DFT results

* gadolinium hexaboride [No. 221], (100) facet, top layer a half-occupied layer of Gd, then B: r²SCAN azimuthally averaged tensile surface stress 0.9 N/m